Computed values

formula, symmetry, case, functional, maximum long-time d-shell magnetic moment in the paramagnetic phase [Bohr magnetons], largest unscreened (instantaneous) d-shell local moment [Bohr magnetons]
IrRhZnGa, F-43m, "Pd at the Ir position, dopant: Pd, 25%", PBEsol+DMFT, 0.044, 1.116
post-perovskite MgGeO3, -, "Co at the Mg position, site fraction 1/6", PBEsol+DMFT, 2.901, 2.919